Calculated properties

We ran LDA on the (001) surface of SrZnF4 (I41/a) (5.8 Å film) (remark: doubtful: it includes the strain energy of another functional's geometry) and found that its surface energy is 0.7 J/m2.
We ran r2SCAN on a neutral Mg-on-Ge antisite (site 1 of 3) in Sr2MgPd3Ge4 (P-4m2) (30-atom cell) and found that its mean outward shift of the defect site's first shell of neighbours is 0.088 Å and its largest shift of a host atom is 0.090 Å.
When orthorhombic NbWMo2 (#71) is calculated with PBEsol, the bulk modulus is 265 GPa.
When Ag2Cu3 (P4/mmm) is calculated with MEAM (force field), the elastic constant C44 is 73.37 GPa, the Poisson's ratio (Hill average) is 0.331, the longitudinal speed of sound in a polycrystal is 4.494 km/s, the transverse speed of sound in a polycrystal is 2.259 km/s and the elastic Debye temperature is 314.5 K.
When tetragonal HfMn3Pt12 (#123) is calculated with PBEsol, the density of states within about 0.4 eV of the Fermi level is 0.716 states/eV per atom, the spin polarisation near the Fermi level is 31.76 % and the largest spin moment on one atom is 3.838 μB.
We ran HSE06 on the monoclinic Ga2AlAsTe3(010) surface (#8) (d_slab = 6.1 Å) and found that its computed smallest direct gap is 0.655 eV.
When Y5PtSe4 (I4/mmm) is calculated with r2SCAN, the lattice constant a is 4.059 Å, the lattice constant c is 29.41 Å, the density is 6.550 g/cm³, the mean distance to the nearest neighbour is 2.857 Å and the shortest distance between two atoms is 2.800 Å.
We ran PET-OMAD-S (machine-learned potential) on monoclinic Sn2GeSi (#6) and found that its bulk modulus is 53 GPa.
We ran PET-OMat-S (machine-learned potential) on the hexagonal TaCo(10-10) surface (#194) (d_slab = 12.9 Å) and found that its surface energy is 2.6 J/m2.
When orthorhombic HBiSe2O6 (#36) is calculated with rVV10 (remark: without LO-TO splitting), the highest zone-center phonon is 3567 cm-1.
When orthorhombic Cs2As2P (#69) is calculated with vdW-DF3-opt1, the formation energy is -0.5 eV/atom.
When orthorhombic K2HfHF5 (#38) is calculated with TASK (remark: doubtful), the electron effective mass is 2.70 m_e.
When orthorhombic MgAuAg3 (#63) is calculated with MACE-MPA-0 (machine-learned potential), the shear modulus (Hill average) is 27.11 GPa, the Young's modulus (Hill average) is 73.25 GPa, the Poisson's ratio (Hill average) is 0.351, the longitudinal speed of sound in a polycrystal is 3.426 km/s, the transverse speed of sound in a polycrystal is 1.641 km/s and the elastic Debye temperature is 209.7 K.
When a neutral copper vacancy defect (Vac_Cu) in tetragonal LaCuZnGa2 (#119) (relative to the pure elements, supercell of 25 atoms) is calculated with r2SCAN, the formation energy is 1.0 eV.
When hexagonal ZrCuAl (#187) is calculated with PET-MAD-S 1.6 (machine-learned potential), the volume is 17 Å³/atom.
We ran r2SCAN on the (001) surface of Ti2As (I4/mmm) (7.0 Å film) and found that its surface energy is 1.7 J/m2.